According to HSE06+D3(BJ), 4Hc-tantalum(IV) selenide has a density of states within about 0.4 eV of the Fermi level of 0.508 states/eV per atom.